With DD-PBE0, we obtain for absorbed moisture (a single H2O, molecular or as two -OH groups) in amorphous indium-gallium-zinc oxide with a metal atom ratio of 1:3:6 (at a site beside a void where it rests at charge 0 as two hydroxyls, with O bonded to Ga at 1.93 Å, Zn at 2.18 Å, In at 2.28 Å, and O bonded to Zn at 2.00 Å, Zn at 2.08 Å, Ga at 2.12 Å, Fermi level at the conduction band minimum, against water vapour) (remark: a learned potential made the glass; not checked against measurements, and a related check on crystals missed; without dispersion; one site in one model) a formation energy (charge 0) of -0.82 eV.
Calculations on the ligand transfer Cl* + H(Me2amd) → Me2amd* + HCl (Me2amd = N,N'-dimethylacetamidinate), which hands Me2amd to a top Cu atom (originally bonded to 3 Cl) on CuCl(110) (1.60 nm² cell) with ωB97M-V//r2SCAN+rVV10 (remark: not checked against measurements; the product has a lower form; the whole slab distorted, so it may not be the real surface) yield a reaction energy (from the separated reactants to the separated products) of 0.65 eV and a desorption energy of the gaseous product of 0.36 eV.